DFT results

crystal	case	functional	remark	C_Q (e²qQ/h) of ⁶⁷Zn [MHz]
amorphous InGaZnO4 (cooled at 270 K/ps)	Zn atom (bonded to 4 O; 2.59 Å from the defect) at interstitial H (charge -1; as a hydroxyl; nearest metals Zn at 2.6 Å, In at 2.6 Å, In at 2.7 Å, Ga at 3.0 Å and In at 3.4 Å)	LAK on r2SCAN geometries	such values missed their lab check; a learned potential made the glass; metals trap two of the electrons, and in HSE06 such forms are almost never as stable as charge +1	15.7